[PBEsol on HSE06 geometries] monoclinic hafnium oxide, (Nb_{Hf}–Al_{Hf}) defect complex, charge -1, spin 1/2, about C1 symmetry, nucleus: Hf with 7 O at 2.03 to 2.25 Å, 3.38 Å from the atom with the most spin (remark: hardly checked against measurements for such a metal; the isotropic part lacks core polarization): isotropic hyperfine coupling constant of ¹⁷⁷Hf = 24.1 MHz, dipolar ¹⁷⁷Hf hyperfine coupling constant T (A∥ = a_iso + 2T) = 0.56 MHz
[DD-PBE0 on HSE06 geometries] HfSiO₄ (hafnium silicate) (I4₁/amd, No. 141), (Ti_{Hf}–Al_{Si}) defect complex, charge 0, spin 1/2, about Cs symmetry, nucleus: Hf with 8 O at 2.10 to 2.41 Å, 2.41 Å from the atom with the most spin (remark: the isotropic part lacks core polarization): isotropic hyperfine coupling constant of ¹⁷⁷Hf = -8.36 MHz, dipolar ¹⁷⁷Hf hyperfine coupling constant T (A∥ = a_iso + 2T) = -0.45 MHz